Simulation summary

r2SCAN run on Fe in Fm-3m, no. 225, NM calculation finished: formation enthalpy = 0.74 eV/atom
r2SCAN run on Lu3TlC2 in P63/mmc, no. 194 (remark: the magnetic order is undecided) finished: site magnetic moment (max.) = 0.17 μB, J_s = 0.10 T, absolute DOS spin polarization at E_F = 49 %, E(lowest non-FM order) − E(FM) = 0.0 meV per magnetic atom
DD-RSH-CAM with spin-orbit coupling run on Mg2HgTe3 in Cc, no. 9 finished: calculated energy by which the lowest direct gap exceeds the band gap with the DD-RSH-CAM functional = 0.00 eV
r²SCAN+rVV10 run on In3Se2S2 in C2/m finished: formation enthalpy = -0.69 eV/atom
r2SCAN run on InGaN2 in I-42d, no. 122 finished: magnetic moment per atom = 0.00 μB/atom
the study of a defect in DD-RSH-CAM (with r²SCAN+rVV10's lattice and size correction) run on KGe3AsP2 in Pmc21, no. 26, H_i finished: defect acceptor level above the VBM (DD-RSH-CAM) = 1.53 eV, depth of the deepest CTL from the closest band edge (DD-RSH-CAM functional) = 0.25 eV, depth of the hydrogen interstitial donor level below the conduction band edge, from DD-RSH-CAM = 0.25 eV, DD-RSH-CAM formation energy of H_i⁺ at the VBM referenced to H2 gas = 0.02 eV
r2SCAN run on CuInGeSe4 in I-4 finished: cell volume per atom = 25.7 Å³/atom
G0W0 from r²SCAN run on CdBe4Te5 in I-4, no. 82 finished: calculated G0W0 band gap = 3.34 eV